Computed values

When Zn3CuCa2 (space group R-3m, #166) is calculated with PBEsol (remark: without LO-TO splitting), the top zone-centre optical mode is 208 cm-1.
When PtTa7 (space group I4/mmm, #139) is calculated with HSE06, the lowest optical phonon frequency at Γ (imaginary shown as negative) is 98.74 cm-1.
We ran vdW-DF-C09 on PtRhMo2 (space group Pmmm, #47) (remark: doubtful: it includes the strain energy of another functional's geometry) and found that its E_form is -0.27 eV atom⁻¹.
We ran HSE06 on MoCuO4-III (space group P-1, #2) ((010) biaxial strain, ε_∥ = -4.5%, ε_⊥ = 0) (remark: not the ground state) and found that its magnetic moment per atom is 0.17 Bohr magnetons per atom.